Simulation summary

compound  symmetry  system  theory  remark  result
cubic diamond (C)  -  substitutional Au atom, charge +2, spin 1/2, about C3v symmetry, nucleus: C with 4 C at 1.50 to 1.56 Å and 1 Au at 2.54 Å, 1.5 Å from the atom with the most spin, mean of 3 alike  r2SCAN on HSE06 geometries  in a test radical the isotropic part was over 25% off the all-electron value  ¹³C isotropic hyperfine parameter a_iso -18.2 MHz; dipolar ¹³C hyperfine coupling constant T (A∥ = a_iso + 2T) 1.65 MHz
3C-SiC  #216  interstitial Si, 3C polytype, charge +3, spin 1/2, about C3v symmetry, nucleus: C with 4 Si at 1.82 to 1.90 Å, 3.65 Å from the atom with the most spin, mean of 3 alike  PBEsol on HSE06 geometries  the cell is far too small for this state  ¹³C isotropic hyperfine parameter a_iso 28.8 MHz; dipolar ¹³C hyperfine coupling constant T (A∥ = a_iso + 2T) 0.06 MHz; N↑ − N↓ in the atom's Voronoi cell 0.005 electrons